Simulation summary

* solid In(C13H20N2O2)Cl (C13H20N2O2 has SMILES CC([O-])=CC(C)=NCCCN=C(C)C=C(C)[O-]), molecular crystal, space group P-1, 4 formula units per primitive cell: r²SCAN-D4//rev-vdW-DF2 (remark: the same calculation in rev-vdW-DF2 missed its lab check on differences between like compounds) magnitude of the static lattice energy (vibrations neglected) 144.7 kJ/mol, molar enthalpy of sublimation at T = 298 K, taken as the electronic sublimation energy minus 2RT 139.7 kJ/mol, ΔE_disp (D4 part of the static sublimation energy) 76.5 kJ/mol
* gas-phase ion-pair formation e⁻ + GeMe(OMe) → Ge(OMe)⁺ + CH3⁻ + e⁻: B2GP-PLYP-D3(BJ)//ωB97X-D3(BJ) (remark: not checked against measurements) 0 K thermochemical limit for the reaction 9.20 eV
* amorphous In-Ga-Zn oxide (In:Ga:Zn = 10:1:1), In atom (bonded to 6 O; 3.64 Å from the defect) at an O vacancy (charge 0; the missing O was bonded to 3 In; nearest metals In at 1.7 Å, In at 2.1 Å, In at 2.1 Å, In at 3.1 Å and In at 3.6 Å): r2SCAN (remark: not checked against measurements; a learned potential made the glass; with the core hole its sign may differ) In 1s binding energy shift in the initial-state approximation, relative to the In mean in the pristine film -0.27 eV, initial-state chemical shift of the In 1s XPS binding energy from the same atom's defect-free value 0.00 eV
* tetragonal Al3Zr [I4/mmm], Ti(Zr), D023 structure: PBEsol + defect scattering theory (remark: not checked against measurements) Δρ_0,avg/c in the dilute limit 0.254 μΩ cm per at.%
* gaseous Rh(acac)(C2H4), name: (acetylacetonato)(ethylene)rhodium: ωB97M-V//ωB97X-D3(BJ) energy of the optimised cation relative to the vertically ionised molecule -0.21 eV, anion relaxation energy (E_relaxed − E_neutral geometry) -0.57 eV
* gas-phase dissociative ionization e⁻ + AlMe(OSiMe3) → AlMe⁺ + OSiMe3 + 2 e⁻: CCSD(T)//ωB97X-D3(BJ) (remark: not checked against measurements) 0 K thermochemical limit for the reaction 12.12 eV
* zinc-blende ZnSe [F-43m], interstitial Si, with the pure elements as reservoirs: HSE06 (remark: a lower state may be missing; the guest may have taken a host atom's site; not checked against measurements) formation energy at the VBM for charge state +4 0.27 eV
* F⁻ formation from gaseous SbFBr by electron-induced ion-pair dissociation, leaving SbBr⁺: CCSD(T)//ωB97X-D3(BJ) (remark: not checked against measurements) 0 K thermochemical limit for the reaction 9.19 eV